DFT results

Formula, Space group, System, Method, Remark, Result
4H-SiC, P63mc, "vacancy of C, on the quasi-cubic site of C, net spin 0 μB at charge +2 and 1 μB at charge +1", r2SCAN, such values missed their lab check, "relaxation energy (charge +2, from the geometry of charge +1) 0.57 eV; Huang Rhys factor (charge +2, from the geometry of charge +1) 12; effective phonon energy (charge +2, along the +2/+1 configuration coordinate) 42 meV; relaxation energy (charge +1, from the geometry of charge +2) 0.51 eV; Huang Rhys factor (charge +1, from the geometry of charge +2) 11; effective phonon energy (charge +1, along the +2/+1 configuration coordinate) 40 meV"
"AlN(0001), with NH2 on three in four of the top Al atoms and NH3 on the rest, carrying the product of N-H* + Ru(EtCp)2 → N-Ru(EtCp)* + EtCpH", -, "reaction Ru(EtCp)* + H2 → RuH* + EtCpH, 1.00 nm² cell", optB88-vdW//r2SCAN+rVV10, not checked against measurements; the polar slab has an unscreened field; the precursor's own reaction is doubtful; the reference surface relaxed to a lower form, reaction energy (from the separated reactants to the adsorbed products) 0.99 eV